[revPBE] AuZn2 (I4/mmm, #139), +1.5% [110] uniaxial strain: density of states within about 0.2 eV of the Fermi energy = 0.264 states/eV per atom, average v_F = 11.96 10⁵ m/s
[PBE+D4] ordered Ga0.5Al0.5 (R-3m, #166), (0001) biaxial strain, ε = -3%: density of states within about 0.2 eV of the Fermi energy = 0.388 states/eV per atom
[LDA] GaAl2 (P-3m1), -1.2% biaxial strain in the (0001) plane: density of states within about 0.2 eV of the Fermi energy = 0.388 states/eV per atom, average v_F = 13.43 10⁵ m/s, elastic strain energy = 2.264 meV/atom
[PBEsol] CoPtNi2Si4 (Pm, #6), (001) biaxial strain, ε = -2%: density of states within about 0.2 eV of the Fermi energy = 0.291 states/eV per atom, elastic strain energy = 11.08 meV/atom, direction-averaged in-plane stress σ_ip (positive for tension) = -7.218 GPa
[LDA] CsCl-type LiAg (Pm-3m): density of states within about 0.2 eV of the Fermi energy = 0.301 states/eV per atom, G_Hill = 16.65 GPa, VRH-averaged elastic modulus E = 45.64 GPa, C11 = 64.05 GPa, C12 = 56.48 GPa, C44 = 39.20 GPa
[PW91] tungsten(IV) oxide (WO2) (P42/mnm, #136), constrained to the ZrO2 lattice: density of states within about 0.2 eV of the Fermi energy = 0.885 states/eV per atom
[TPSS] hcp Sc (P63/mmc): density of states within about 0.2 eV of the Fermi energy = 2.009 states/eV per atom, average v_F = 2.288 10⁵ m/s
[PBEsol] Fe2PBr (R-3m, #166) (remark: doubtful): density of states within about 0.2 eV of the Fermi energy = 0.548 states/eV per atom, near-E_F spin polarization = -66.84 %
[PBEsol] rutile niobium(IV) oxide: density of states within about 0.2 eV of the Fermi energy = 0.495 states/eV per atom, relative energy vs. the C2/m polymorph = -14.53 meV/atom
[PBE] Cr3NbN4 (P4/mmm, #123), constrained to the Ti3NbN4 lattice (remark: doubtful): density of states within about 0.2 eV of the Fermi energy = 0.910 states/eV per atom, maximum local spin moment = 2.165 μ_B
[LAK] Ni3Al4 (C2/m, #12): density of states within about 0.2 eV of the Fermi energy = 0.480 states/eV per atom
[LDA] Ga2BN2Sb (P3m1, #156): density of states within about 0.2 eV of the Fermi energy = 0.143 states/eV per atom
[LDA] CoAl2 (Cmmm, #65), constrained to the TiAl2 lattice: density of states within about 0.2 eV of the Fermi energy = 0.703 states/eV per atom
[LDA] LiIn3O2 (R-3m, #166): density of states within about 0.2 eV of the Fermi energy = 0.495 states/eV per atom, C11 = 67.94 GPa, C12 = 56.35 GPa, C13 = 50.89 GPa, C33 = 76.36 GPa, C44 = 3.72 GPa
[PBE] BaMoO3 (Pm-3m, #221), constrained to the BaBiO3 lattice: density of states within about 0.2 eV of the Fermi energy = 0.613 states/eV per atom
[SCAN] NaAs (P4/mmm) (remark: doubtful): density of states within about 0.2 eV of the Fermi energy = 0.271 states/eV per atom
[PBEsol] LiPdAl2 (Fm-3m, #225): density of states within about 0.2 eV of the Fermi energy = 0.223 states/eV per atom, average v_F = 10.72 10⁵ m/s
[PBE+D3] CaBi3 (Pm-3m, #221) (remark: doubtful): density of states within about 0.2 eV of the Fermi energy = 0.457 states/eV per atom, average v_F = 9.782 10⁵ m/s
[PBEsol] Hf2AgIn (P4mm): density of states within about 0.2 eV of the Fermi energy = 0.630 states/eV per atom, average v_F = 3.761 10⁵ m/s
[PBEsol] TaNbC2 (P-6m2): density of states within about 0.2 eV of the Fermi energy = 0.452 states/eV per atom, average v_F = 6.018 10⁵ m/s
[TPSS] ordered In0.5Ga0.5N (P4/mmm, #123) (remark: doubtful): density of states within about 0.2 eV of the Fermi energy = 0.098 states/eV per atom
[WC] CdCu3O4, two-dimensional crystal, constrained to the CdSn3O4 lattice: density of states within about 0.2 eV of the Fermi energy = 0.390 states/eV per atom
[PBEsol] CuInSn2O6 (Pmm2, #25), uniaxial strain ∥ [001]: +2.4%, transverse dimensions constant: density of states within about 0.2 eV of the Fermi energy = 0.234 states/eV per atom, near-E_F spin polarization = -75.74 %, maximum local spin moment = 0.195 μ_B, elastic strain energy = 2.510 meV/atom, σ (uniaxial, tension positive) = 2.397 GPa
[PBEsol] ordered TaGa0.5Al0.5 (Pmmm, #47), (001) biaxial strain, ε = -2.25%: density of states within about 0.2 eV of the Fermi energy = 0.397 states/eV per atom, average v_F = 5.705 10⁵ m/s, elastic strain energy = 21.11 meV/atom, direction-averaged in-plane stress σ_ip (positive for tension) = -9.279 GPa